Simulation summary

Task: estimate the r²SCAN result for Mg4AgAu5 intermetallic (P4/mmm, #123).
Answer: nearest neighbours (Mg–Au) 2.77 Å and nearest neighbours (Ag–Au) 2.88 Å

Task: estimate the r²SCAN+U+rVV10 result for PbMn2Br6 (C2/m).
Answer: nearest neighbours (Mn–Br) 2.69 Å and nearest neighbours (Pb–Br) 3.00 Å

Task: estimate the r²SCAN+rVV10 result for CuP4Se3Cl (P2_1/c, #14).
Answer: nearest neighbours (P–P) 2.21 Å, nearest neighbours (Cu–P) 2.22 Å, nearest neighbours (P–Se) 2.24 Å and nearest neighbours (Cu–Cl) 2.28 Å

Q: What does r²SCAN+rVV10 give for cesium rubidium potassium iodide (Cs3RbK4I8) (R-3m, #166)?
A: The nearest neighbours (K–I) is 3.52 Å, the nearest neighbours (Rb–I) is 3.71 Å and the nearest neighbours (Cs–I) is 3.78 Å.